Computed values

crystal, case, functional, remark, result
"indium gallium oxide (amorphous, 1 In per 5 Ga)", "Ga atom (neighbours O at 1.77, 1.87, 1.88 and 2.06 Å; nearest metal Ga at 2.95 Å; 2.31 Å from the defect) at an O vacancy (charge +2; the missing O was bonded to 1 In and 2 Ga; nearest metals Ga at 2.1 Å, Ga at 2.3 Å, In at 2.4 Å, Ga at 3.1 Å and Ga at 3.2 Å)", HSE06 on r2SCAN geometries, such values missed their lab check; a learned potential made the glass; includes a lasting rearrangement of the glass, gallium-71 quadrupolar coupling C_Q -22.2 MHz; asymmetry η_Q of the quadrupole coupling tensor 0.81
amorphous In-Ga oxide (In:Ga = 1:1), "Ga atom (with a share of the trapped electrons; neighbours O at 1.91, 1.92, 2.04 and 2.08 Å; nearest metal Ga at 3.00 Å; 1.52 Å from the defect) at an O vacancy (charge 0; the missing O was bonded to 3 In and 1 Ga; nearest metals Ga at 1.5 Å, In at 2.0 Å, In at 2.4 Å, In at 2.5 Å and Ga at 3.5 Å)", r²SCAN, such values missed their lab check; a learned potential made the glass, gallium-71 quadrupolar coupling C_Q -18.2 MHz; asymmetry η_Q of the quadrupole coupling tensor 0.47
amorphous Ga-Zn oxide (Ga:Zn = 5:1), "Ga atom (bonded to 5 O; to 4 O without the defect; 3.67 Å from the defect) at an O vacancy (charge +2; the missing O was bonded to 2 Ga and 1 Zn; nearest metals Zn at 2.2 Å, Ga at 2.4 Å, Ga at 2.9 Å, Zn at 3.3 Å and Ga at 3.3 Å)", LAK on r2SCAN geometries, such values missed their lab check; a learned potential made the glass; includes a lasting rearrangement of the glass, gallium-71 quadrupolar coupling C_Q 17.2 MHz
a-Ga2O3, "Ga atom (with a share of the trapped electrons; neighbours O at 1.87, 1.89 and 1.92 Å; nearest metal Ga at 2.46 Å; 1.53 Å from the defect) at an O vacancy (charge 0; the missing O was bonded to 3 Ga; nearest metals Ga at 1.4 Å, Ga at 1.5 Å, Ga at 2.8 Å, Ga at 3.2 Å and Ga at 3.3 Å)", r²SCAN, such values missed their lab check; a learned potential made the glass, gallium-71 quadrupolar coupling C_Q 15.7 MHz; asymmetry η_Q of the quadrupole coupling tensor 0.68